{"formula": "(H3O)Al(H5O2)F5·2H2O", "sg": "Pc, no. 7", "xc": "r²SCAN+rVV10", "remark": "without LO-TO splitting", "ω_max(Γ) [cm⁻¹]": 3490}
{"formula": "MgCaGe", "sg": "P-62m, no. 189", "xc": "HSE06+SOC", "Seebeck coefficient S of the undoped material at 300 K [uV/K]": -179, "Seebeck coefficient S of the undoped material at 600 K [uV/K]": -114, "Seebeck coefficient S of the undoped material at 900 K [uV/K]": -111}
{"formula": "Ag2ThP2", "sg": "P-3m1, no. 164", "case": "calculated at 600 K", "xc": "r²SCAN", "lattice thermal conductivity [W/m·K]": 1.2, "kL (no isotope scattering) [W/m·K]": 1.2, "lattice thermal conductivity κL for 100 nm grains [W/m·K]": 1.0, "lattice heat diffusivity [mm²/s]": 0.63, "isochoric volumetric heat capacity [MJ/(m³ K)]": 1.94, "anharmonic phonon line width in % of frequency (heat-capacity-weighted average)": 5.9}
{"formula": "ZrPbO4", "sg": "I41md, no. 109", "case": "conduction electrons", "xc": "r²SCAN+SOC", "S at carrier concentration 1e+18 cm⁻³ and T = 600 K [uV/K]": -431, "S at carrier concentration 1e+19 cm⁻³ and T = 600 K [uV/K]": -239, "S at carrier concentration 1e+20 cm⁻³ and T = 600 K [uV/K]": -86}
{"formula": "TiMn2CoO6", "sg": "R3, no. 146", "case": "calculated at 600 K", "xc": "r²SCAN+U", "lattice thermal conductivity [W/m·K]": 4.1, "kL (no isotope scattering) [W/m·K]": 4.1, "lattice thermal conductivity κL for 100 nm grains [W/m·K]": 3.2, "lattice heat diffusivity [mm²/s]": 1.1, "isochoric volumetric heat capacity [MJ/(m³ K)]": 3.73, "anharmonic phonon line width in % of frequency (heat-capacity-weighted average)": 4.1}
{"formula": "strontium magnesium molybdenum oxide double perovskite", "sg": "P21/c, no. 14", "case": "calculated at 300 K", "xc": "r²SCAN", "100 × F_cubic/F_harmonic at classical thermal displacements": 14, "percentage share of four-phonon interactions in the scattering of heat-conducting phonons": 15, "coherences' conductivity κC as a percentage of total lattice thermal conductivity": 21}
{"formula": "Ru2O5", "sg": "C2/m", "case": "at 600 K", "xc": "r²SCAN", "cutoff frequency for 50% of the phonon heat transport in 100 nm grains [cm⁻¹]": 100, "cutoff frequency for 90% of the phonon heat transport in 100 nm grains [cm⁻¹]": 254}
{"formula": "MgCdSe2", "sg": "R3m", "xc": "r²SCAN", "Mg rms vibrational amplitude per axis at 0 K [pm]": 6.1, "Mg rms vibrational amplitude per axis at 300 K [pm]": 13.4, "Se rms vibrational amplitude per axis at 0 K [pm]": 4.7, "Se rms vibrational amplitude per axis at 300 K [pm]": 12.9, "Cd rms vibrational amplitude per axis at 0 K [pm]": 4.8, "Cd rms vibrational amplitude per axis at 300 K [pm]": 14.9}
{"formula": "InCd2AgSe4", "sg": "I-42m, no. 121", "case": "holes", "xc": "HSE06+SOC", "S at carrier concentration 1e+18 cm⁻³ and T = 600 K [uV/K]": 601, "S at carrier concentration 1e+19 cm⁻³ and T = 600 K [uV/K]": 405, "S at carrier concentration 1e+20 cm⁻³ and T = 600 K [uV/K]": 223, "S at carrier concentration 1e+21 cm⁻³ and T = 600 K [uV/K]": 94}
{"formula": "Bi2OS2", "sg": "Cmc21", "case": "holes", "xc": "r²SCAN+SOC", "remark": "The undoped crystal's own electrons and holes change the coefficient by 10 μV/K or more up to 10¹⁸ per cm³ at 900 K, and the second set's often at heavier doping and lower temperature too. Those values hang on the gap, and on giving electrons and holes the same relaxation time. r2SCAN usually makes a gap too narrow. HSE06 gives these bands a gap of 1.29 eV", "S at carrier concentration 1e+18 cm⁻³ and T = 600 K [uV/K]": 594, "S at carrier concentration 1e+19 cm⁻³ and T = 600 K [uV/K]": 396, "S at carrier concentration 1e+20 cm⁻³ and T = 600 K [uV/K]": 208, "S at carrier concentration 1e+21 cm⁻³ and T = 600 K [uV/K]": 73}
{"formula": "WCu2O4", "sg": "P-1, no. 2", "xc": "r²SCAN", "frequency ω of the strongest infrared-active mode [cm⁻¹]": 792, "IR intensity of the most intense mode [km/mol]": 410, "sum of IR intensities [km/mol]": 4122, "frequency of the highest polar LO mode [cm⁻¹]": 933}
{"formula": "TlHPO3", "sg": "P21/c, no. 14", "xc": "r²SCAN", "vibrational free energy at 50 K [meV atom⁻¹]": 109, "vibrational free energy at 100 K [meV atom⁻¹]": 105, "vibrational free energy at 200 K [meV atom⁻¹]": 89, "vibrational free energy at 298 K [meV atom⁻¹]": 68, "vibrational free energy at 600 K [meV atom⁻¹]": -29, "vibrational free energy at 1000 K [meV atom⁻¹]": -206}
{"formula": "Ag2ZnSiTe4", "sg": "I-42m", "xc": "r²SCAN+rVV10", "remark": "without LO-TO splitting", "ω_max(Γ) [cm⁻¹]": 348}
{"formula": "Nb2Mg4O9", "sg": "P-3c1, no. 165", "xc": "r²SCAN", "percent a-axis strain at 1% volumetric strain": 0.31, "percentage lattice strain Δc/c at 1% volume dilatation": 0.38}
{"formula": "ScCuBaSe3", "sg": "Cmcm, no. 63", "xc": "r²SCAN+SOC", "remark": "The undoped crystal's own electrons and holes change the coefficient by 10 μV/K or more up to 10¹⁸ per cm³ at 900 K, and the second set's often at heavier doping and lower temperature too. Those values hang on the gap, and on giving electrons and holes the same relaxation time. r2SCAN usually makes a gap too narrow. HSE06 gives these bands a gap of 1.37 eV", "S (undoped, τ ∝ 1/DOS, 600 K) [uV/K]": 44, "S (undoped, τ ∝ 1/DOS, 900 K) [uV/K]": -55}
{"formula": "HfCrCuS4", "sg": "Cm, no. 8", "case": "calculated at 300 K", "xc": "r²SCAN", "κ-weighted median phonon group velocity for transport along the least conductive direction [km s⁻¹]": 1.8, "median τ of heat-carrying phonons along the direction of lowest κ [ps]": 62}